I6InRb2Y (space group R3, #146) | r²SCAN+rVV10 | principal component of the electric field gradient at the yttrium site: 0.65 ×10²¹ V/m² | EFG asymmetry (Y): 0.00 | principal component of the electric field gradient at the indium site: 1.96 ×10²¹ V/m² | EFG asymmetry (In): 0.00 | magnitude of e²qQ/h at the In site: 36.5 MHz | highest NQR transition frequency for In: 6.08 MHz
Ag2CoBr4 (space group I-42m) | r²SCAN+U+rVV10 shifted to the HSE06 gap | photon energy at which the direct absorption coefficient reaches 1 μm⁻¹: 3.44 eV | calculated energy difference ΔE (absorption onset minus band gap): 0.27 eV | photon energy at which the direct absorption coefficient reaches 10 μm⁻¹: 3.76 eV | 589 nm absorption coefficient due to k-conserving transitions: 0.00 per μm | ideal solar conversion efficiency of a 0.5 micron thick PV cell without phonon-assisted absorption: 1.5 %